PBEsol predicts that the band of the antisymmetric deformation of CH3 bonded to Si (4 modes per cell) at the reacting site after the step O-H* + SiMe3Cl → O-SiMe2Cl* + CH4 on SiO$_{2}$ (amorphous, surface OH: 4.1 nm⁻²) (1.5 nm² surface cell) (remark: not checked against measurements; one small patch, and a learned potential made the glass; the product may have lower forms; rough, from few k-points) has an I$_{IR}$ per cell (in-plane, x + y) of 14 km/mol.

PBEsol predicts that the band of the antisymmetric Hf-N stretch of N bonded to two C and Hf (mixed with the rock of CH3 bonded to N; skeletal bend at N bonded to two C and Hf; one mode per cell) at the reacting site after the step O-H* + Hf(NEtMe)4 → O-Hf(NEtMe)3* + HNEtMe on dimerized Ge(100)-(2×1) slab with one Ge–OH and one Ge–H bond per dimer (all Ge–OH on the same side of the row) (1.3 nm² surface cell) (remark: not checked against measurements; the product may have lower forms) has a surface-normal component of the infrared intensity per cell of 0.5 km/mol.

rev-vdW-DF2 predicts that the band of the Al-O stretch of OH bonded to two Al (one mode per cell) at the reacting site after the step O-H* + MoCl5 → O-MoCl4* + HCl on hydroxyl-covered (0001) face of alpha-Al$_{2}$O$_{3}$ with 15.3 bridged OH groups/nm² (1.4 nm² surface cell) (remark: not checked against measurements; the product may have lower forms; less sure, as it couples to atoms that were held) has a surface-normal component of the infrared intensity per cell of 0.3 km/mol.

PBEsol gives the band of the rock of CH3 bonded to N (mixed with the rock of CH3 bonded to C; the higher in wavenumber of 2 such; 2 modes per cell) at the reacting site after the step Si-H* + Hf(NEtMe)4 → Si-Hf(NEtMe)3* + HNEtMe on H-saturated Si(100)-2×1 (two H per dimer, one on each Si) (1.2 nm² surface cell) (remark: not checked against measurements; the product may have lower forms; rough, from few k-points) an I$_{IR}$ per cell (in-plane, x + y) of 110 km/mol.

rev-vdW-DF2 gives the band of the antisymmetric N-H stretch of weakly hydrogen-bonded NH2 bonded to Si (the lower in wavenumber of 2 such; one mode per cell) at the reacting site after the step Mo(CO)6 → Mo(CO)5* + CO on β-Si3N4(0001) with 6.0 NH2 and 6.0 NH per nm² (1.5 nm² cell) (remark: not checked against measurements; the product may have lower forms) a surface-normal component of the infrared intensity per cell of 7.4 km/mol.

PBEsol gives the band of the O-H stretch of hydrogen-bonded OH bonded to two Hf (3 modes per cell) at the reacting site before the step O-H* + HfI4 → O-HfI3* + HI on hydroxylated monoclinic HfO2(-111), with 2.3 terminal OH and 2.3 bridging OH per nm² (1.3 nm² cell) (remark: not checked against measurements) a surface-normal component of the infrared intensity per cell of 140 km/mol.

r2SCAN+rVV10 predicts that the band of the wag of NH2 bonded to Al (one mode per cell) at the reacting site after the step N-H* + HfCl4 → N-HfCl3* + HCl on NH$_{2}$/H-terminated AlN(10$\bar{1}$0) (one NH$_{2}$ on each surface Al, one H on each surface N) (0.9 nm² surface cell) (remark: not checked against measurements; noisy force constants; the product may have lower forms; less sure, as it couples to atoms that were held) has a surface-normal component of the infrared intensity per cell of 1.1 km/mol.